Simulation summary

Crystal  Symmetry  System  Theory  Remark  Result
BaPdIn(001) surface  C2/m, monoclinic  17.1 Å thick film  HSE06  -  electronic density of states near the Fermi level (within about 0.2 eV) 0.542 states/eV per atom
SbSe$_{2}$  P-3m1, trigonal  isolated sheet, 3-layer stack  vdW-DF2  -  electronic density of states near the Fermi level (within about 0.2 eV) 0.815 states/eV per atom
CuPtSb  Cmce  (001) surface, 12.9 Å film  HSE12s  -  electronic density of states near the Fermi level (within about 0.2 eV) 0.422 states/eV per atom
CaSc$_{4}$Ni$_{5}$(110) surface  P4/mmm, tetragonal  4.5 Å thick film  r²SCAN  -  electronic density of states near the Fermi level (within about 0.2 eV) 0.777 states/eV per atom
CaCu$_{2}$Zn$_{2}$(100) surface  I4/mmm, tetragonal  8.2 Å thick film  HSEsol  -  electronic density of states near the Fermi level (within about 0.2 eV) 0.349 states/eV per atom
CoGa2  I4/mmm  (100) surface, 4.0 Å film  HSE06  doubtful  electronic density of states near the Fermi level (within about 0.2 eV) 0.482 states/eV per atom
Ni$_{2}$Si(111) surface  Fm-3m, cubic  6.1 Å thick film  vdW-DF3-opt1  -  electronic density of states near the Fermi level (within about 0.2 eV) 0.313 states/eV per atom
V$_{4}$NiGa(010) surface  Cmmm, orthorhombic  18.6 Å thick film  HSE12  -  electronic density of states near the Fermi level (within about 0.2 eV) 0.526 states/eV per atom
D0a NbNi$_{3}$  -  -  LDA  -  electronic density of states near the Fermi level (within about 0.2 eV) 0.654 states/eV per atom
GdCuGa$_{3}$  I4mm, tetragonal  -  HSE06  -  electronic density of states near the Fermi level (within about 0.2 eV) 0.198 states/eV per atom; electron spin polarization in an energy window around E$_{F}$ -13.52 %; max. atomic spin moment m$_{s}$ 7.135 μ_B
TaAu4  I4/mmm  (110) surface, 8.2 Å film  HSE06  -  electronic density of states near the Fermi level (within about 0.2 eV) 0.460 states/eV per atom
Ba4AsP  P4/mmm  (101) surface, 17.6 Å film  WC  -  electronic density of states near the Fermi level (within about 0.2 eV) 0.696 states/eV per atom
CrB-type HfAl  Cmcm  (110) surface, 6.2 Å film  vdW-DF-cx  -  electronic density of states near the Fermi level (within about 0.2 eV) 1.243 states/eV per atom
Sc$_{3}$Pd$_{2}$Zn$_{3}$(10-10) surface  P-62m, hexagonal  11.9 Å thick film  r2SCAN+D3(BJ)  -  electronic density of states near the Fermi level (within about 0.2 eV) 0.769 states/eV per atom
AuCu$_{2}$SiS$_{4}$(100) surface  I-42m, tetragonal  5.4 Å thick film  r²SCAN  -  electronic density of states near the Fermi level (within about 0.2 eV) 0.860 states/eV per atom
LaCu$_{2}$GaGe(100) surface  P4/nmm, tetragonal  4.2 Å thick film  HSE06  -  electronic density of states near the Fermi level (within about 0.2 eV) 0.728 states/eV per atom
HfTiGe(001) surface  I4/mmm, tetragonal  14.7 Å thick film  r²SCAN  -  electronic density of states near the Fermi level (within about 0.2 eV) 0.836 states/eV per atom
YAu(100) surface  Cmcm, orthorhombic  11.1 Å thick film  r²SCAN  -  electronic density of states near the Fermi level (within about 0.2 eV) 0.722 states/eV per atom
WSi  -  slab model of the (101) surface, slab thickness of about 11 Å  MS0  -  electronic density of states near the Fermi level (within about 0.2 eV) 0.334 states/eV per atom
Ag$_{9}$Cu  Pmmm, orthorhombic  -  PBEsol  -  electronic density of states near the Fermi level (within about 0.2 eV) 0.250 states/eV per atom
IrRhPd(10-10) surface  P-3m1, trigonal  9.4 Å thick film  HSE06  -  electronic density of states near the Fermi level (within about 0.2 eV) 0.894 states/eV per atom
Ru$_{4}$NiSi$_{5}$(100) surface  C2/m, monoclinic  5.9 Å thick film  HSE06  -  electronic density of states near the Fermi level (within about 0.2 eV) 0.414 states/eV per atom
MgCu$_{2}$Zn$_{4}$(101) surface  I4/mmm, tetragonal  7.7 Å thick film  HSE06  -  electronic density of states near the Fermi level (within about 0.2 eV) 0.300 states/eV per atom
PtFeO$_{2}$(11-20) surface  R-3m, rhombohedral  8.3 Å thick film  HSE06  -  electronic density of states near the Fermi level (within about 0.2 eV) 0.072 states/eV per atom; electron spin polarization in an energy window around E$_{F}$ -0.41 %; max. atomic spin moment m$_{s}$ 4.110 μ_B
NbS2  R-3m  sheet, 4 layers  r2SCAN+rVV10  -  electronic density of states near the Fermi level (within about 0.2 eV) 0.606 states/eV per atom
HfTi2Al2  P4/mbm  (100) surface, 3.7 Å film  optB88-vdW  -  electronic density of states near the Fermi level (within about 0.2 eV) 1.350 states/eV per atom
HfTiC2  -  (100) film, about 10 Å thick ({110} on the underlying cubic axes), with Cr for the outermost Ti  HSE06  -  electronic density of states near the Fermi level (within about 0.2 eV) 0.149 states/eV per atom; electron spin polarization in an energy window around E$_{F}$ 54.06 %; max. atomic spin moment m$_{s}$ 2.397 μ_B
Co$_{4}$PtNi(110) surface  Pmm2, orthorhombic  8.2 Å thick film  r²SCAN  -  electronic density of states near the Fermi level (within about 0.2 eV) 0.859 states/eV per atom; electron spin polarization in an energy window around E$_{F}$ -65.48 %; max. atomic spin moment m$_{s}$ 2.112 μ_B
Pt$_{3}$Cu$_{2}$(10-11) surface  R-3m, rhombohedral  9.4 Å thick film  r2SCAN+SOC  -  electronic density of states near the Fermi level (within about 0.2 eV) 0.921 states/eV per atom
Ti4RhPd  P4/mmm  (101) surface, 11.6 Å film  HSE06  -  electronic density of states near the Fermi level (within about 0.2 eV) 0.517 states/eV per atom
TlCuF$_{3}$(100) surface  I4/mcm, tetragonal  8.9 Å thick film  r²SCAN  -  electronic density of states near the Fermi level (within about 0.2 eV) 0.255 states/eV per atom
V$_{4}$Pd(100) surface  Fmmm, orthorhombic  9.2 Å thick film  r²SCAN  -  electronic density of states near the Fermi level (within about 0.2 eV) 1.207 states/eV per atom